Simulation summary

According to r²SCAN+U, cesium cobalt oxide (Cs3Co2O5) [C2/m, No. 12] has a density ρ of 4.76 g/cm3 and an energy above the convex hull of competing phases of 1 meV atom⁻¹.
At the r²SCAN+rVV10 level, Tl2PtI5Cl [Pc, No. 7] shows a volume per atom of 34.4 Å^3/atom.
According to r²SCAN+rVV10, CrTiO4 [I-4m2] has a calculated E_gap of 0.00 eV.
According to r2SCAN meta-GGA, magnesium titanium telluride (MgTiTe2) [P-3m1, No. 164] has a density ρ of 5.36 g/cm3, an energy above the convex hull of competing phases of 90 meV atom⁻¹ and a cohesive energy Ec of 3.58 eV/atom.
According to HSE06 hybrid DFT, calcium gold iodide (CaAuI) [P4/nmm, No. 129] has a calculated E_gap of 0.00 eV.
At the HSE06 hybrid DFT level, CuHgTeI [Pmma, No. 51] shows a calculated smallest direct gap of 1.93 eV.
According to r2SCAN meta-GGA, niobium iodide (NbI3) [P6_3/mcm, No. 193] has a density ρ of 4.95 g/cm3, an energy above the convex hull of competing phases of 24 meV atom⁻¹ and a cohesive energy Ec of 3.16 eV/atom.
According to r²SCAN+U, UO2(OH) [I4/m, No. 87] has a maximum magnetic moment on an individual atom of 0.83 μB, a magnetization of 0.00 T and a magnetic energy difference ΔE = E_other − EFM (lowest-energy other order) of -9.9 meV per magnetic atom.
According to r2SCAN meta-GGA, iron boride (FeB2) [P6/mmm, No. 191] has a density ρ of 5.71 g/cm3 and a cohesive energy Ec of 5.62 eV/atom.
At the r²SCAN+U level, iron ruthenium fluoride (FeRuF8) [C2/m, No. 12] shows a calculated smallest direct gap of 1.87 eV.
According to HSEsol, Ge3SeS5 [Cc, No. 9] has a calculated E_gap of 3.14 eV.
At the r2SCAN meta-GGA level, double perovskite Sr2CrTaO6 shows a formation energy of -3.16 eV/atom.
At the r²SCAN+rVV10 level, strontium calcium bromide (Sr2CaBr6) [Pnnm, No. 58] shows a volume per atom of 35.4 Å^3/atom.
According to r2SCAN meta-GGA, Pb(OH)2 [Fdd2, No. 43] has a volume per atom of 13.1 Å^3/atom.
At the r²SCAN+U level, potassium nickel fluoride (K5Ni2F12) [P4/m, No. 83] shows a calculated smallest direct gap of 1.05 eV.
According to r2SCAN meta-GGA, ZnAlPSe [Pmc2_1, No. 26] has a calculated smallest direct gap of 2.62 eV.
At the r²SCAN+rVV10, harmonic level, PdPtBr4 [R-3] shows a r2SCAN wavenumber of the lowest Γ-point optical phonon (negative when imaginary) of 36 cm⁻¹, a max. phonon frequency at q = 0 (r2SCAN, without NAC) of 255 cm⁻¹, a lowest cell-doubling phonon frequency (r2SCAN, negative if imaginary) of 25 cm⁻¹, a largest imaginary phonon frequency (r2SCAN, given as negative, 0 if none) of 0 cm⁻¹, an ω_max (r2SCAN) of 255 cm⁻¹ and an average phonon frequency ⟨ω⟩ calculated with r2SCAN of 135 cm⁻¹.
According to r²SCAN+rVV10, lutetium actinium chloride (LuAcCl6) [P3, No. 143] has a net spin moment of 0.00 Bohr magnetons per atom.
According to DD-r²SCANH with spin-orbit coupling, Na6OTe2 [P-3m1, No. 164] has a smallest vertical gap relative to the band gap Eg, both from DD-r2SCANH of 0.04 eV.
At the r2SCAN meta-GGA level, Mn2Pt2SbTe [P-4m2] shows a volume per atom of 20.5 Å^3/atom.
At the a study of an altermagnet's splitting in HSE06 (with r²SCAN's k-mesh correction) level, double perovskite Ca2ScOsO6 shows an average altermagnetic spin splitting (HSE06) of 0.018 eV.
At the r2SCAN meta-GGA level, chromium oxide (Cr3O5) [C2/c, No. 15] shows a maximum magnetic moment on an individual atom of 2.22 μB, a magnetization of 1.19 T, an absolute DOS spin polarization at EF of 100 % and a magnetic energy difference ΔE = E_other − EFM (lowest-energy other order) of 51.1 meV per magnetic atom.
According to r2SCAN meta-GGA, strontium europium zirconium oxide (SrEuZr2O6) [Cmmm, No. 65] has a volume per atom of 13.9 Å^3/atom.
At the r²SCAN+U+rVV10 level, Mn3O4(OH)2 [C2/m] shows a volume per atom of 8.8 Å^3/atom.